Simulation summary

* cleavage of adsorbed CH3C(CH2)N into adsorbed CH3C(CH)N and H on NiSi(010): non-spin-polarized r2SCAN+rVV10//rev-vdW-DF2 in VASP (remark: the same calculation in rev-vdW-DF2 missed its lab check; these minima needn't be the lowest) forward activation energy from the local minimum immediately preceding the transition state 0.804 eV, reverse activation barrier from the local minimum immediately after the transition state 0.455 eV
* the reaction SiIOCH(CH3)2* → CH3CH(CH3)O* + SiI* on C54-TiSi2(131): non-spin-polarized r2SCAN+rVV10//rev-vdW-DF2 in VASP (remark: the same calculation in rev-vdW-DF2 missed its lab check; these minima needn't be the lowest) forward activation energy from the local minimum immediately preceding the transition state 0.456 eV, reverse activation barrier from the local minimum immediately after the transition state 0.201 eV
* bond scission of adsorbed CH2CCH that gives CHCCH* and H* on rhodium (100): non-spin-polarized r2SCAN+rVV10//rev-vdW-DF2 in VASP (remark: the same calculation in rev-vdW-DF2 missed its lab check; these minima needn't be the lowest) forward activation energy from the local minimum immediately preceding the transition state 0.793 eV, reverse activation barrier from the local minimum immediately after the transition state 0.585 eV
* the reaction COH* → OH* + C* on RuAl(110): non-spin-polarized r2SCAN+rVV10//rev-vdW-DF2 in VASP (remark: the same calculation in rev-vdW-DF2 missed its lab check; these minima needn't be the lowest) forward activation energy from the local minimum immediately preceding the transition state 0.910 eV, reverse activation barrier from the local minimum immediately after the transition state 1.384 eV
* reaction Hf(NH3)CpCl2* → Hf(NH3)CpCl* + Cl* on HfN(100): non-spin-polarized r2SCAN+rVV10//rev-vdW-DF2 in VASP (remark: the same calculation in rev-vdW-DF2 missed its lab check; these minima needn't be the lowest) forward activation energy from the local minimum immediately preceding the transition state 0.251 eV, reverse activation barrier from the local minimum immediately after the transition state 0.484 eV
* cyclo[CCCH2CH2CCHCH2CH]* + * → cyclo[CCCH2CH2CCCH2CH]* + H* over Ir(100): non-spin-polarized r2SCAN+rVV10//rev-vdW-DF2 in VASP (remark: the same calculation in rev-vdW-DF2 missed its lab check; these minima needn't be the lowest) forward activation energy from the local minimum immediately preceding the transition state 0.048 eV, reverse activation barrier from the local minimum immediately after the transition state 0.804 eV